First-principles data

Compound & Case & Method & Remark & He ion energy required to give the threshold recoil in a head-on elastic collision [eV] & Ne ion energy required to give the threshold recoil in a head-on elastic collision [eV] & Ar ion energy required to give the threshold recoil in a head-on elastic collision [eV] & Kr ion energy required to give the threshold recoil in a head-on elastic collision [eV] & Xe ion energy required to give the threshold recoil in a head-on elastic collision [eV] & Critical electron-beam energy for recoil ejection [keV] \\
\hline
bare amorphous HfO2 plus 0.8 HCl/nm² & recoil ejection of Cl from the surface, T = 0 K, cell area A = 1.19 nm², outward recoil ⊥ surface, outermost Cl bound to 1 surface Hf & r²SCAN molecular dynamics & not checked against measurements; it probably comes clear as an ion, and the cost of making it neutral is counted; a learned potential made the glass; from the kinematics of one elastic head-on hit from behind, so not a sputtering threshold & 16.6 & 6.56 & 6.09 & 7.26 & 9.06 & 90.1 \\
initially adsorbate-free Cu(111) slab with F added at an areal density of 9.1 nm⁻² & recoil ejection of Cu from the surface, Cu launched straight out along the surface normal, 9×Cu-Cu + 2×Cu-F bonds, 1.33 Å under the highest atom, A = 0.66 nm², T = 0 K & r²SCAN molecular dynamics & this method missed its lab check on differences between elements' cohesive energies; may be off, as the trajectory didn't conserve energy well; it probably has to squeeze past another atom; from the kinematics of one elastic head-on hit from behind, so not a sputtering threshold & 26.1 & 7.96 & 6.14 & 5.94 & 6.63 & 147 \\
surface obtained by adding 6.8 HBr units per nm² to clean Si(100) with p(2×2) dimer buckling & recoil ejection of Br from the surface, T = 0 K, cell area A = 1.18 nm², outward recoil ⊥ surface, outermost Br bound to 1 surface Si & r²SCAN molecular dynamics & this method missed its lab check on differences between elements' cohesive energies; may be off, as the trajectory didn't conserve energy well; from the kinematics of one elastic head-on hit from behind, so not a sputtering threshold & 22.0 & 6.22 & 4.50 & 4.01 & 4.26 & 129 \\
initially bare TiN(100), with N replaced by O at 5.6 per nm² & recoil ejection of Ti from the surface, out-of-plane outward kick to Ti, surface bonds 3 Ti-N and 2 Ti-O, 0.27 Å below the highest atom, 0.71 nm² cell, T 0 K & r²SCAN molecular dynamics & not checked against measurements; the free atom's calculated spin isn't the real one's; from the kinematics of one elastic head-on hit from behind, so not a sputtering threshold & 26.8 & 9.15 & 7.70 & 8.25 & 9.75 & 146 \\
bare Si0.5Ge0.5(100), with buckled dimers (p(2×2)) & recoil ejection of Si from the surface, kick along the outward normal to the Si atom, which has 2 Si-Si and 1 Si-Ge bonds to the surface and lies 0.94 Å below the highest atom, 1.22 nm² cell at 0 K & r²SCAN molecular dynamics & not checked against measurements; from the kinematics of one elastic head-on hit from behind, so not a sputtering threshold & 15.6 & 7.02 & 7.04 & 9.08 & 11.8 & 81.0 \\
monolayer of MoS2, then modified (added O: 5.7 per nm²) & recoil ejection of S from the surface, kick along the outward normal to the S atom, which has 2 S-Mo and 1 S-S bonds to the surface and lies 4.55 Å below the highest atom, 1.40 nm² cell at 0 K & r²SCAN molecular dynamics & not checked against measurements; it passes close to another atom; from the kinematics of one elastic head-on hit from behind, so not a sputtering threshold & 16.8 & 6.99 & 6.70 & 8.27 & 10.5 & 89.0 \\
initially adsorbate-free Al(111) slab with O added at an areal density of 4.8 nm⁻² & recoil ejection of O from the surface, O bonded to 3 Al atoms of the slab and 0.01 Å lower than the highest atom, initial velocity along the outward normal, 0.83 nm² supercell, T = 0 K & r²SCAN molecular dynamics & this method missed its lab check on differences between elements' cohesive energies; from the kinematics of one elastic head-on hit from behind, so not a sputtering threshold & 15.0 & 9.72 & 11.7 & 17.8 & 24.8 & 65.7 \\
initially adsorbate-free Mo(100) slab with F added at an areal density of 2.5 nm⁻² & recoil ejection of F from the surface, 0.79 nm² slab at 0 K, outermost F launched along the outward normal, 2 bonds to substrate Mo & r²SCAN molecular dynamics & this method missed its lab check on differences between elements' cohesive energies; the fragment may still share charge with the slab where its flight was stopped; from the kinematics of one elastic head-on hit from behind, so not a sputtering threshold & 9.97 & 5.74 & 6.56 & 9.51 & 13.0 & 47.4 \\
rearranged form of amorphous InGaZnO4 with OH, then modified (OH replaced by Br: 3.4 per nm²) & recoil ejection of Zn from the surface, kick along the outward normal to the Zn atom, which has 3 Zn-O and 1 Zn-Br bonds to the surface and lies 1.80 Å below the highest atom, 1.16 nm² cell at 0 K & r²SCAN molecular dynamics & not checked against measurements; it probably has to squeeze past another atom; a learned potential made the glass; from the kinematics of one elastic head-on hit from behind, so not a sputtering threshold & 59.7 & 18.0 & 13.8 & 13.2 & 14.6 & 299 \\
fluorinated wurtzite ZnO(0001), with 5.6 bridging F per nm² & recoil ejection of O from the surface, O bonded to 4 Zn atoms of the slab and 1.69 Å lower than the highest atom, initial velocity along the outward normal, 1.08 nm² supercell, T = 0 K & r²SCAN molecular dynamics & not checked against measurements; from the kinematics of one elastic head-on hit from behind, so not a sputtering threshold & 13.6 & 8.84 & 10.7 & 16.2 & 22.5 & 60.1 \\